According to r²SCAN+rVV10, a free-standing (111) film of 5 cation layers cut from cubic (fluorite, Fm-3m) CeO2 (at -2% biaxial strain, bare) (remark: not checked against measurements) has a surface formation energy (mean of both faces, relative to the equally strained crystal) of 1.0 J m⁻², an energy relative to the bulk cubic (fluorite, Fm-3m) phase without strain of 317.9 meV per cation, an energy of the equally strained crystal that it was cut from relative to the bulk cubic (fluorite, Fm-3m) phase without strain of 26.5 meV per cation and an absolute electrostatic potential energy difference between the vacuum regions on either side of the slab of 0.00 eV. At the r²SCAN+rVV10 level, a N adatom on bare NiAl(110) shows a nearest-neighbor Ni distance at the lowest-energy site of 1.86 Å, a height h at the preferred adsorption site, above the top atom of the clean surface of 0.26 Å, a Bader charge at the lowest-energy site of -2.02 e and a size of the adatom's Hirshfeld spin moment at its lowest-energy binding site of 0.00 μ_B.